formula  case  theory  remark  ¹⁷O quadrupolar coupling constant C_Q [MHz]  asymmetry ηQ of the quadrupole coupling tensor
amorphous InGaZnO4 generated with a cooling rate of 3 K/ps  O atom (bonded to 1 Ga and 3 Zn; 3.21 Å from the defect) at an O vacancy (charge 0; the missing O was bonded to 1 In, 1 Ga and 2 Zn; nearest metals In at 1.5 Å, Ga at 1.8 Å, Zn at 2.2 Å, Zn at 2.7 Å and Ga at 3.5 Å)  DFT-r2SCAN  such values missed their lab check; a learned potential made the glass; includes a lasting rearrangement of the glass  -2.76  0.82